When AuBi₃O₆ [P2/m] is calculated with PBEsol (remark: doubtful), the hole effective mass (harmonic mean over directions) is 1.673 m_0.
When C₇H₈O₂Te [P-1] (+0.75% uniaxial strain parallel to [010]) is calculated with rVV10, the computed smallest direct gap is 1.883 eV.